First-principles data

Crystal & Space group & Case & Method & Result \\
\hline
trigonal BaFeO$_{8}$S$_{2}$ & P-3m1 & under uniaxial strain of +0.75% in the [0001] direction & PET-OMat-S (machine-learned potential) & cell volume per atom 15 Å³ per atom \\
monoclinic HLiSn & P2$_{1}$/m & - & PET-OMat-S (machine-learned potential) & cell volume per atom 17 Å³ per atom \\
orthorhombic MoN$_{3}$Nb$_{3}$ & Immm & - & r2SCAN+rVV10 & density of electronic states g(E) within roughly 0.2 eV on either side of the Fermi level 0.326 states/eV per atom \\
rhombohedral Ba$_{3}$O$_{9}$Te$_{2}$ & R-3m & - & HSE & c$_{33}$ 150.1 GPa; c$_{44}$ 45.86 GPa; Poisson's ratio (Voigt–Reuss–Hill average) 0.260; v$_{L}$ (polycrystal) 5.098 km/s; transverse acoustic velocity v$_{T}$ in polycrystalline form 2.906 km/s; θ$_{D}$ from elastic constants 395.4 K \\